## CdGeSe (P3m1)
DFT-LDA results
enthalpy of formation: -0.1 eV/atom

## PbGe10C3 (Imm2)
PET-MAD-S 1.6 (machine-learned potential) results
enthalpy of formation: 0.7 eV/atom

## InAg₂F₅ (Cmcm), (010) plane strained biaxially by +1%, remaining dimensions unchanged
evGW0@r2SCAN results
calculated minimum direct band gap: 4.491 eV

## InIrPdCa₂ (Pmmn), ordered, space group Pmmn, 0% unlike pairs
BEEF-vdW results
remark: doubtful: it includes the strain energy of another functional's geometry
enthalpy of formation: -0.6 eV/atom